Simulation summary

alpha-quartz SiO2, neutral oxygen vacancy, 27-atom cell
functional: PBEsol
calculated largest Eg near the Fermi energy: 5.440 eV
calculated highest occupied to lowest unoccupied eigenvalue gap: 5.440 eV
measured: undoped SiO2 (α-quartz, P3121): band gap = 8.9 eV

Tl3ClBr2 (P-6m2), under -2.4% of biaxial strain in the (0001) plane (on the ordered crystal's own axes)
functional: B3LYP
calculated largest Eg near the Fermi energy: 3.339 eV
calculated highest occupied to lowest unoccupied eigenvalue gap: 3.339 eV

La3CuGeSe7 (P63)
functional: HSE06
remark: doubtful: the step to a band edge, which was taken from another method's bands, may not hold here
calculated largest Eg near the Fermi energy: 2.153 eV
calculated highest occupied to lowest unoccupied eigenvalue gap: 2.153 eV
measured: band gap = 2.0 eV (hexagonal, approximate value)

SnGe3SSe3 (R3m), neutral germanium vacancy (next to 3 S and 3 Se), 32-atom cell
functional: TPSS
calculated largest Eg near the Fermi energy: 0.363 eV
calculated highest occupied to lowest unoccupied eigenvalue gap: 0.000 eV